First-principles data

Y2Pt9In (P4/mmm, tetragonal) | r²SCAN | states at the Fermi level per eV per atom of its element (Y 4d): 0.23 | states at the Fermi level per eV per atom of its element (Pt 5d): 0.79 | states at the Fermi level per eV per atom of its element (In 5s): 0.098 | states at the Fermi level per eV per atom of its element (In 5p): 0.15